rigid-ion Morse (force field) predicts that the barium zirconium titanium oxide Ba₂ZrTiO₆ (Pmm2, No. 25) (+1% biaxial strain in the (001) plane) (remark: doubtful) has an energy difference ΔE with respect to the unstrained lattice of 2.896 meV atom⁻¹ and a mean in-plane stress σ∥ (positive = tensile) of 3.268 GPa. Experiment gives AlSb (F-43m) a band gap of 1.65 eV (300 K). DFT-r2SCAN gives wurtzite aluminum antimonide a calculated band gap of 1.4 eV. DFT-PBEsol gives Ba3Ge2 (P43212) (remark: without LO-TO splitting) a highest phonon wavenumber at q = 0 (without LO–TO splitting) of 191 cm-1. HSE06@PBE gives the barium strontium zirconium oxide BaSrZr₂O₆ (P4/mmm, No. 123) (-2.4% biaxial strain in the (110) plane) a calculated band gap of 5.0 eV. WC gives HfCrCSi (R3m) a D(E) averaged from about 0.2 eV below to about 0.2 eV above EF of 0.602 states/eV per atom and an average electron speed at the Fermi level of 2.338 10⁵ m/s. GW (G₀W₀@PBE) predicts that HCdOBr (P63mc) (on the lattice of HCdOCl) has a calculated smallest valence-to-conduction band gap at the same k-point of 3.271 eV. DFT-PBE predicts that Li2Ni3SbO8 (R-3m) (+3% biaxial strain in the (0001) plane) has a D(E) averaged from about 0.4 eV below to about 0.4 eV above EF of 0.395 states/eV per atom, a spin polarisation near the Fermi level of 94.43 % and a largest local magnetic moment (spin contribution) of 0.771 μB. PBE+D3(BJ) predicts that Al₅PAs₄ (I-4, No. 82) (-4.5% biaxial strain in the (001) plane) has a calculated band gap of 1.1 eV.